| Compound | Symmetry | Method | Volume per atom [Å3/atom] |
|---|---|---|---|
| tetragonal Zr2Pt2AlBi | I-42d | PBEsol | 21.0 |